At the DFT-PBEsol level, Al4P2AsSb (space group Pmm2) (uniaxial strain ∥ [010]: +1%) shows a first-shell Al bond distance (max.) of 2.626 Å and an average transverse strain of -0.266 %.
At the DFT-PBE level, La2YAl3O9 (space group Cmmm) (-0.8% (001) biaxial strain) shows a first-shell Al bond distance (max.) of 1.904 Å and a strain perpendicular to the (001) plane of 0.596 %.
According to DFT-r2SCAN, Ba3Al2Si2 (space group Immm) (+1% biaxial strain in the (001) plane) has a first-shell Al bond distance (max.) of 2.592 Å and a strain perpendicular to the (001) plane of -0.645 %.
At the DFT-r2SCAN level, PtNi2Al3 (space group Fmm2) (uniaxial strain ∥ [100]: +1.2%) shows a first-shell Al bond distance (max.) of 2.468 Å and an average transverse strain of -0.304 %.
At the DFT-PBEsol level, In3Al3Sb3PAs2 (space group Cm) (at 1.5 GPa) shows a first-shell Al bond distance (max.) of 2.664 Å and a volume change of -2.562 %.
According to DFT-PBEsol, Ru5CuAl6 (space group Cmmm) (-2.4% uniaxial strain along [001]) has a first-shell Al bond distance (max.) of 3.128 Å and an average transverse strain of 0.721 %.
According to DFT-r2SCAN, Ga6AlSb7 (space group Imm2) has a first-shell Al bond distance (max.) of 2.675 Å.
According to DFT-PBEsol, ordered AlP0.25As0.75 (space group Amm2) (-2.4% (001) biaxial strain) has a first-shell Al bond distance (max.) of 2.446 Å and a strain perpendicular to the (001) plane of 2.375 %.
At the DFT-PBE level, Ga3Al3Sb3Bi2As (space group Cm) (P = 3 GPa) shows a first-shell Al bond distance (max.) of 2.720 Å and a volume change of -5.752 %.
At the DFT-PBE level, CoNiAl2 (space group Cmcm) (+2% biaxial strain in the (001) plane) shows a first-shell Al bond distance (max.) of 2.920 Å and a strain perpendicular to the (001) plane of -1.229 %.
According to DFT-r2SCAN, WAl4 (space group Cm) (uniaxial strain ∥ [001]: -0.5%) has a first-shell Al bond distance (max.) of 3.296 Å.
According to DFT-PBEsol, ScAlO3 perovskite (uniaxial strain ∥ [001]: -1.5%) has a first-shell Al bond distance (max.) of 1.921 Å and an average transverse strain of 0.415 %.
According to DFT-PBE, Sc5Al3N8 (space group Pm) (-1.6% biaxial strain in the (001) plane) has a first-shell Al bond distance (max.) of 2.189 Å and a strain perpendicular to the (001) plane of 0.591 %.
According to PBE+D3(BJ), AlB3N4 (space group Imm2) has a first-shell Al bond distance (max.) of 1.696 Å.
According to DFT-PBE, TiCoIrAl (space group Pmmm) (+1% biaxial strain in the (010) plane) has a first-shell Al bond distance (max.) of 2.870 Å and a strain perpendicular to the (010) plane of -0.922 %.
According to DFT-r2SCAN, InAl3P2As2 (space group Pmm2) (P = 0.5 GPa) has a first-shell Al bond distance (max.) of 2.451 Å and a volume change of -0.631 %.